According to DFT-r2SCAN, V_O^0 in monoclinic Ir2K6O9 (P21/c, No. 14) has a vacancy-induced change in total magnetic moment of 0.00 μB.

At the r2SCAN+U level, a neutral O vacancy in CaCo7Al16O32 (P-43m) shows a vacancy-induced change in total magnetic moment of 0.00 μB.